orthorhombic NpO$_3$Sc (No. 62) | r2SCAN | energy above hull 0.0 meV/atom | cohesive energy 7.05 eV/atom | density 8.44 g/cm³ | formation energy with spin-orbit coupling -3.620 eV/atom
triclinic C$_{40}$H$_{20}$F$_8$N$_4$O$_8$ (No. 2) | r²SCAN+rVV10 | energy above hull 297 meV/atom | cohesive energy 5.44 eV/atom | density 1.76 g/cm³